Relaxed structures from a DFT study of Mg on Si's site at the C core of the 90° Shockley partial in SiC (F-43m)

They can include metastable forms and reference structures, such as a clean host or a free molecule. Learned potentials proposed many of the starting structures, and made any amorphous part.

The defect in the dipole's cell (C288MgSi287, net moment 2 μB), relaxed in r2SCAN:
576
Lattice="15.0888 -15.1411 0.0158 16.9147 15.1411 -0.0209 0 0 12.3218" pbc="T T T"
C 12.064 -10.411 0.011
Si 13.837 -9.777 0.009
Si 10.241 -7.237 0.007
C 15.645 -5.362 0.005
C 20.928 -5.382 0.007
Si 22.701 -4.785 0.023
Si 6.602 -4.697 0.01
Si 17.431 -4.734 0.003
C 22.751 -2.903 0.026
C 27.85 -2.918 0.004
C 6.527 -2.801 0.005
C 12.19 -2.819 0.001
C 17.531 -2.846 0.001
Si 2.88 -2.2 0.008
Si 14.029 -2.198 0.003
C 2.632 -0.31 0.025
C 14.281 -0.313 0.004
Si 6.049 0.369 0.021
C 16.266 2.211 -0.002
Si 18.07 2.841 -0.006
Si 12.822 2.901 0
C 18.149 4.732 0.001
C 23.549 4.676 0.034
C 12.865 4.764 0.006
Si 25.364 5.345 0.028
Si 14.63 5.378 0.003
Si 19.951 5.35 0.006
C 9.342 7.242 -0.002
C 14.637 7.254 0.006
C 19.967 7.252 0.003
Si 11.106 7.855 0.02
Si 16.403 7.886 0
Si 21.759 7.883 0.008
C 11.083 9.714 0.048
C 16.367 9.772 -0.006
C 21.733 9.79 -0.004
Si 12.83 10.356 0.005
Si 18.131 10.406 -0.008
C 18.038 12.297 -0.018
Si 10.92 0.504 0.125
Si 23.51 2.732 0.087
Si 24.523 -2.319 0.173
C 25.056 -0.496 0.612
Si 8.8 0.512 1.18
C 26.599 -0.484 1.298
C 13.078 -12.94 1.539
Si 14.828 -12.295 1.545
C 14.747 -10.405 1.546
C 20.036 -10.366 1.53
Si 16.509 -9.769 1.545
C 11.151 -7.856 1.547
C 16.495 -7.884 1.545
C 21.779 -7.881 1.539
Si 18.262 -7.251 1.544
Si 12.934 -7.242 1.547
C 18.29 -5.372 1.544
C 7.548 -5.289 1.547
C 12.972 -5.34 1.547
Si 20.063 -4.756 1.546
Si 9.366 -4.663 1.51
Si 14.773 -4.726 1.546
C 20.137 -2.879 1.541
C 14.875 -2.833 1.548
C 9.407 -2.728 1.452
Si 11.33 -2.155 1.527
Si 16.691 -2.205 1.54
C 22.131 -0.412 1.492
C 16.922 -0.319 1.527
Si 18.748 0.309 1.5
Si 30.184 0.309 1.502
C 3.27 2.23 1.531
C 13.639 2.222 1.541
C 18.939 2.196 1.53
C 8.449 2.32 1.468
Mg 26.172 2.684 1.499
Si 20.776 2.798 1.538
Si 4.986 2.909 1.515
Si 15.421 2.851 1.541
Si 10.201 2.951 1.528
C 15.492 4.736 1.543
C 20.84 4.706 1.544
C 10.22 4.796 1.539
Si 6.699 5.406 1.509
Si 11.991 5.384 1.545
Si 17.275 5.367 1.541
C 17.291 7.258 1.541
C 22.667 7.252 1.55
Si 13.75 7.873 1.547
Si 19.074 7.887 1.541
C 13.717 9.748 1.547
C 19.043 9.785 1.535
Si 15.467 10.392 1.535
Si 20.823 10.426 1.535
C 15.379 12.273 1.52
Si 17.115 12.927 1.52
C 16.903 14.818 1.513
Si 11.115 -9.784 1.55
Si 23.549 -7.29 1.551
Si 7.546 -7.228 1.56
C 23.544 -5.445 1.56
Si 25.293 -4.834 1.626
C 3.829 -2.814 1.554
Si 21.909 -2.281 1.555
Si 26.967 -2.325 1.55
Si 5.611 -2.149 1.567
C 5.34 -0.259 1.611
C 11.735 -0.295 1.588
Si 3.481 0.346 1.56
Si 13.492 0.334 1.557
C 26.257 4.84 1.55
Si 22.657 5.32 1.569
C 11.99 7.243 1.557
C 25.264 -2.993 1.718
C 24.148 2.026 1.667
Si 23.864 0.225 1.861
C 9.089 -0.275 2.909
Si 8.595 -2.11 3.026
C 29.299 -0.349 3.006
Si 27.428 0.247 2.962
Si 21.318 0.265 3.025
Si 7.581 2.954 3.017
C 7.583 4.803 3.044
C 15.731 -12.926 3.086
Si 17.472 -12.283 3.089
C 12.061 -10.414 3.085
C 17.402 -10.401 3.085
Si 13.837 -9.778 3.084
Si 19.152 -9.757 3.08
C 8.432 -7.852 3.112
C 13.829 -7.882 3.085
C 19.135 -7.888 3.083
Si 15.609 -7.255 3.084
Si 20.897 -7.272 3.081
Si 10.235 -7.227 3.081
C 15.646 -5.364 3.084
C 20.903 -5.418 3.086
C 10.257 -5.293 3.073
Si 22.669 -4.846 3.093
Si 12.08 -4.703 3.086
Si 17.43 -4.736 3.084
Si 6.653 -4.64 3.094
C 22.67 -3.024 3.09
C 27.853 -2.905 3.098
C 12.16 -2.801 3.096
C 17.527 -2.849 3.082
C 6.647 -2.667 3.091
Si 2.871 -2.201 3.087
Si 14.019 -2.192 3.09
Si 19.318 -2.226 3.079
C 2.634 -0.308 3.085
C 14.282 -0.308 3.109
C 19.525 -0.341 3.06
Si 0.829 0.324 3.067
Si 16.095 0.324 3.085
Si 10.863 0.354 3.096
C 11.013 2.24 3.062
C 16.272 2.211 3.079
C 21.592 2.154 3.123
C 5.829 2.35 3.066
Si 18.076 2.839 3.077
Si 29.075 2.829 3.062
Si 12.789 2.859 3.077
C 12.845 4.736 3.084
C 18.154 4.733 3.08
C 23.541 4.679 3.129
Si 25.359 5.349 3.067
Si 9.345 5.404 3.074
Si 14.619 5.364 3.083
Si 19.956 5.354 3.084
C 14.63 7.244 3.085
C 9.34 7.253 3.083
C 19.976 7.263 3.081
Si 11.11 7.85 3.102
Si 16.399 7.881 3.081
Si 21.774 7.9 3.085
C 11.093 9.699 3.129
C 16.363 9.768 3.076
C 21.764 9.829 3.075
Si 12.829 10.359 3.092
Si 18.127 10.404 3.072
C 18.032 12.294 3.062
Si 14.474 12.91 3.051
Si 6.006 0.504 3.202
C 27.38 2.095 3.233
Si 23.475 2.739 3.178
Si 24.35 -2.345 3.27
C 23.83 -0.524 3.732
Si 8.115 0.518 4.263
C 22.289 -0.506 4.409
C 26.729 -0.395 4.543
C 13.077 -12.938 4.631
Si 14.831 -12.296 4.628
C 14.744 -10.406 4.626
C 20.035 -10.363 4.629
Si 11.15 -9.784 4.623
Si 16.508 -9.771 4.626
C 11.14 -7.872 4.622
C 16.492 -7.885 4.626
C 21.78 -7.88 4.622
Si 12.934 -7.25 4.622
Si 18.26 -7.253 4.623
Si 23.549 -7.281 4.638
Si 7.54 -7.223 4.641
C 12.97 -5.35 4.622
C 18.287 -5.376 4.624
C 23.545 -5.431 4.646
C 7.546 -5.29 4.639
Si 20.06 -4.767 4.624
Si 9.363 -4.665 4.625
Si 14.773 -4.731 4.624
C 20.13 -2.895 4.622
C 3.813 -2.831 4.622
C 14.878 -2.84 4.624
C 9.401 -2.731 4.623
Si 21.902 -2.33 4.612
Si 26.958 -2.28 4.629
Si 5.58 -2.151 4.627
Si 16.692 -2.206 4.622
C 16.922 -0.32 4.623
Si 3.425 0.34 4.64
Si 13.434 0.343 4.647
Si 18.728 0.314 4.607
Si 30.164 0.308 4.566
C 3.264 2.23 4.619
C 13.629 2.222 4.622
C 18.92 2.203 4.628
C 8.439 2.323 4.553
Si 15.418 2.848 4.619
Si 20.744 2.818 4.634
Si 26.322 2.822 4.631
Si 4.984 2.914 4.62
Si 10.195 2.909 4.598
C 15.49 4.734 4.622
C 20.831 4.72 4.633
C 26.277 4.72 4.619
C 10.216 4.77 4.61
Si 22.648 5.335 4.645
Si 6.701 5.405 4.595
Si 11.985 5.374 4.626
Si 17.274 5.364 4.621
C 11.988 7.236 4.638
C 17.29 7.254 4.62
C 22.662 7.26 4.633
Si 13.75 7.868 4.627
Si 19.072 7.884 4.62
C 13.719 9.741 4.626
C 19.04 9.779 4.613
Si 15.466 10.394 4.615
Si 20.818 10.418 4.613
C 15.376 12.282 4.6
Si 17.115 12.929 4.599
C 16.901 14.821 4.581
Si 25.302 -4.827 4.684
C 25.277 -2.98 4.74
Si 11.292 -2.157 4.651
C 5.181 -0.283 4.678
C 11.569 -0.269 4.694
C 24.546 2.139 4.736
Si 24.98 0.258 4.942
C 7.826 -0.284 5.976
Si 21.507 0.259 6.049
Si 8.321 -2.144 6.099
C 19.623 -0.339 6.105
C 29.366 -0.341 6.119
Si 27.566 0.26 6.071
C 21.678 2.157 6.142
C 5.88 2.258 6.143
Si 29.052 2.829 6.147
Si 7.589 2.941 6.104
C 7.582 4.792 6.129
Si 9.346 5.391 6.149
C 18.036 12.298 6.144
Si 14.473 12.906 6.139
C 15.727 -12.927 6.17
Si 17.469 -12.281 6.171
C 12.058 -10.415 6.168
C 17.402 -10.396 6.167
Si 13.839 -9.779 6.167
Si 19.151 -9.74 6.162
C 8.441 -7.878 6.179
C 13.825 -7.883 6.166
C 19.141 -7.869 6.164
Si 15.608 -7.255 6.166
Si 20.909 -7.252 6.163
Si 10.24 -7.245 6.163
C 15.644 -5.363 6.166
C 20.928 -5.381 6.168
C 10.27 -5.327 6.152
Si 22.701 -4.785 6.184
Si 6.6 -4.695 6.174
Si 12.088 -4.718 6.162
Si 17.431 -4.734 6.164
C 22.752 -2.902 6.185
C 27.848 -2.92 6.165
C 6.526 -2.8 6.168
C 12.188 -2.823 6.163
C 17.533 -2.845 6.162
Si 2.879 -2.199 6.17
Si 14.028 -2.2 6.164
Si 19.334 -2.221 6.154
C 2.629 -0.309 6.187
C 14.28 -0.314 6.167
Si 0.818 0.323 6.16
Si 16.084 0.323 6.155
Si 6.049 0.369 6.179
C 16.263 2.211 6.163
C 27.272 2.156 6.161
C 11.064 2.345 6.154
Si 18.066 2.843 6.162
Si 23.539 2.755 6.224
Si 12.821 2.901 6.161
C 18.148 4.733 6.165
C 23.546 4.682 6.191
C 12.864 4.764 6.166
Si 25.35 5.331 6.163
Si 14.629 5.379 6.164
Si 19.949 5.354 6.168
C 9.342 7.242 6.159
C 14.637 7.255 6.166
C 19.965 7.254 6.165
Si 11.106 7.854 6.181
Si 16.402 7.887 6.161
Si 21.756 7.884 6.168
C 11.083 9.714 6.209
C 16.366 9.773 6.156
C 21.732 9.79 6.158
Si 12.83 10.354 6.165
Si 18.13 10.407 6.153
Si 24.523 -2.323 6.33
Si 10.919 0.504 6.287
C 25.056 -0.501 6.763
Si 8.801 0.513 7.338
C 26.594 -0.497 7.469
C 9.406 -2.732 7.614
C 8.449 2.321 7.629
C 13.063 -12.937 7.699
Si 14.823 -12.295 7.706
C 14.744 -10.406 7.707
C 20.037 -10.365 7.691
Si 11.132 -9.809 7.712
Si 16.509 -9.77 7.707
C 11.131 -7.888 7.707
C 16.494 -7.884 7.705
C 21.779 -7.881 7.7
Si 12.929 -7.257 7.708
Si 23.549 -7.29 7.712
Si 7.545 -7.236 7.722
Si 18.263 -7.249 7.705
C 12.965 -5.352 7.708
C 18.292 -5.369 7.705
C 23.544 -5.445 7.72
C 7.549 -5.297 7.709
Si 20.068 -4.752 7.707
Si 9.365 -4.667 7.671
Si 14.77 -4.731 7.707
C 20.148 -2.869 7.702
C 3.829 -2.814 7.714
C 14.874 -2.837 7.709
Si 21.924 -2.271 7.715
Si 26.967 -2.33 7.713
Si 11.329 -2.158 7.688
Si 16.693 -2.205 7.701
Si 5.611 -2.148 7.727
C 22.168 -0.383 7.651
C 11.734 -0.297 7.749
C 16.926 -0.319 7.688
Si 3.481 0.347 7.72
Si 13.491 0.334 7.718
Si 18.756 0.311 7.661
Si 30.177 0.311 7.666
C 3.275 2.23 7.691
C 13.637 2.221 7.703
C 18.95 2.199 7.692
Si 26.264 2.729 7.707
Si 20.792 2.803 7.699
Si 4.989 2.91 7.674
Si 15.417 2.852 7.703
Si 10.201 2.951 7.688
C 15.491 4.737 7.704
C 20.844 4.709 7.706
C 26.243 4.667 7.699
C 10.22 4.796 7.7
Si 22.656 5.324 7.732
Si 6.7 5.407 7.669
Si 11.99 5.384 7.706
Si 17.273 5.369 7.703
C 11.99 7.243 7.718
C 17.29 7.259 7.702
C 22.667 7.251 7.712
Si 13.75 7.873 7.708
Si 19.072 7.889 7.702
C 13.717 9.748 7.708
C 19.042 9.786 7.696
Si 15.465 10.395 7.696
Si 20.822 10.427 7.696
C 15.375 12.28 7.681
Si 17.113 12.929 7.681
C 16.898 14.821 7.674
Si 25.293 -4.836 7.787
C 5.341 -0.258 7.77
C 24.379 2.107 7.819
C 25.264 -2.995 7.876
Si 23.919 0.232 8.031
C 9.085 -0.275 9.07
Si 27.401 0.261 9.117
C 15.738 -12.926 9.238
Si 17.476 -12.281 9.246
C 12.056 -10.424 9.249
C 17.403 -10.4 9.246
Si 13.836 -9.784 9.248
Si 19.153 -9.756 9.241
C 13.825 -7.887 9.246
C 19.135 -7.887 9.243
Si 15.608 -7.256 9.246
Si 20.898 -7.271 9.242
Si 10.236 -7.237 9.247
C 15.645 -5.365 9.245
C 20.905 -5.416 9.246
C 10.256 -5.302 9.233
Si 12.079 -4.708 9.248
Si 17.431 -4.735 9.244
C 17.531 -2.848 9.242
Si 2.871 -2.201 9.247
Si 19.324 -2.223 9.24
Si 8.593 -2.111 9.187
C 2.636 -0.308 9.244
C 19.539 -0.336 9.219
C 29.286 -0.338 9.167
Si 0.831 0.325 9.226
Si 16.096 0.325 9.244
Si 21.338 0.269 9.182
C 11.012 2.24 9.223
C 16.272 2.212 9.238
C 27.251 2.159 9.199
C 5.831 2.349 9.227
Si 18.077 2.841 9.234
Si 29.043 2.815 9.218
Si 12.787 2.859 9.238
Si 7.583 2.955 9.178
C 12.845 4.737 9.245
C 18.155 4.735 9.24
C 7.583 4.803 9.205
Si 9.345 5.404 9.235
Si 14.619 5.365 9.244
Si 19.957 5.356 9.246
C 14.629 7.245 9.246
C 9.34 7.253 9.244
C 19.976 7.264 9.241
Si 16.398 7.882 9.242
Si 21.772 7.9 9.248
C 16.363 9.768 9.236
C 21.763 9.828 9.236
Si 18.127 10.404 9.233
C 18.032 12.294 9.222
Si 14.468 12.916 9.214
C 8.442 -7.884 9.258
Si 22.671 -4.844 9.254
Si 6.652 -4.641 9.253
C 22.675 -3.02 9.251
C 27.852 -2.908 9.259
C 12.159 -2.804 9.256
C 6.647 -2.667 9.25
Si 14.019 -2.194 9.251
C 14.282 -0.308 9.269
Si 10.862 0.355 9.257
C 21.652 2.155 9.26
C 23.546 4.679 9.293
Si 25.356 5.322 9.257
Si 11.11 7.85 9.263
C 11.093 9.699 9.291
Si 12.83 10.358 9.254
Si 24.357 -2.345 9.432
Si 6.004 0.505 9.359
Si 23.538 2.755 9.359
C 23.841 -0.514 9.898
Si 8.118 0.518 10.428
C 22.297 -0.504 10.569
C 26.729 -0.402 10.692
Si 30.168 0.312 10.724
C 8.439 2.322 10.714
C 16.904 14.821 10.738
C 13.091 -12.937 10.759
Si 14.834 -12.296 10.776
C 14.746 -10.406 10.787
C 20.035 -10.363 10.79
Si 11.152 -9.787 10.797
Si 16.508 -9.77 10.786
C 11.142 -7.872 10.785
C 16.493 -7.885 10.786
C 21.78 -7.88 10.783
Si 12.934 -7.251 10.787
Si 18.261 -7.253 10.783
Si 23.549 -7.281 10.799
Si 7.542 -7.227 10.797
C 12.971 -5.35 10.783
C 18.288 -5.375 10.785
C 23.545 -5.431 10.806
C 7.547 -5.292 10.789
Si 20.061 -4.765 10.785
Si 25.301 -4.826 10.846
Si 9.363 -4.666 10.784
Si 14.773 -4.731 10.785
C 20.133 -2.894 10.783
C 3.813 -2.831 10.782
C 14.879 -2.84 10.784
C 9.4 -2.731 10.782
Si 21.906 -2.329 10.775
Si 26.957 -2.278 10.787
Si 5.582 -2.153 10.787
Si 11.292 -2.158 10.812
Si 16.693 -2.206 10.782
C 5.185 -0.283 10.838
C 16.924 -0.32 10.78
Si 3.425 0.342 10.8
Si 13.435 0.343 10.807
Si 18.731 0.315 10.763
C 3.265 2.231 10.778
C 13.629 2.223 10.782
C 18.928 2.203 10.774
Si 15.418 2.848 10.778
Si 20.757 2.816 10.78
Si 26.363 2.8 10.804
Si 4.984 2.914 10.781
Si 10.195 2.909 10.759
C 15.49 4.735 10.783
C 20.835 4.718 10.788
C 26.285 4.711 10.789
C 10.216 4.77 10.771
Si 22.652 5.332 10.819
Si 6.701 5.405 10.756
Si 11.985 5.374 10.788
Si 17.275 5.364 10.781
C 11.988 7.237 10.8
C 17.29 7.255 10.781
C 22.663 7.258 10.791
Si 13.75 7.869 10.788
Si 19.072 7.884 10.781
C 13.719 9.741 10.788
C 19.04 9.78 10.773
Si 15.466 10.394 10.774
Si 20.818 10.418 10.774
C 15.377 12.281 10.758
Si 17.116 12.929 10.759
C 25.276 -2.98 10.903
C 11.569 -0.269 10.853
C 24.563 2.139 10.917
Si 24.991 0.26 11.121
C 7.826 -0.284 12.139
Si 21.493 0.256 12.214
Si 27.598 0.262 12.205
C 27.41 2.094 12.169
C 15.726 -12.927 12.325
Si 17.467 -12.281 12.33
C 17.402 -10.396 12.327
Si 19.151 -9.74 12.323
C 8.435 -7.854 12.326
C 13.829 -7.878 12.328
C 19.141 -7.869 12.324
Si 15.609 -7.253 12.327
Si 20.908 -7.252 12.323
C 10.272 -5.319 12.311
Si 12.09 -4.714 12.324
Si 19.33 -2.223 12.315
Si 8.322 -2.145 12.259
C 29.385 -0.356 12.277
C 19.613 -0.343 12.263
Si 0.819 0.323 12.318
Si 16.085 0.323 12.314
C 21.645 2.152 12.286
C 5.878 2.258 12.305
C 11.064 2.345 12.315
Si 29.073 2.825 12.29
Si 7.588 2.941 12.266
C 7.581 4.792 12.29
Si 9.346 5.392 12.31
Si 14.48 12.902 12.299
